Simulation summary

vdW-DF-cx run on Sn₂Ni₃Cu₃ (No. 69) (remark: doubtful: it includes the strain energy of another functional's geometry) finished: ΔH_f = -0.12 eV per atom
r²SCAN run on Zn₃HgS₃Se (No. 160) finished: conduction-band effective mass = 0.14 m_e
r²SCAN run on Ni5PtCo2 (I4/mmm) finished: net spin moment = 1.01 μ_B/atom
PBEsol run on TiN (titanium nitride) (No. 189) finished: wavenumber of the lowest-lying optical phonon at the Brillouin zone centre (negative if imaginary) = 195.2 1/cm